DFT results

1. ordered Sn0.5Si0.5O2 (0 0 1) surface (No. 113), t_film = 11.9 Å: GGA-PBE (remark: doubtful) work function Φ 5.22 eV